| formula | space group | system | method | result |
|---|---|---|---|---|
| Li2Si6O13 | P-1 | - | r2SCAN | mass density 2.42 g/cm^3; cohesive energy 6.16 eV per atom |
| Cu4Hf3O8 | R-3m | (0001)-oriented surface | r2SCAN | surface energy γ 0.87 J/m² |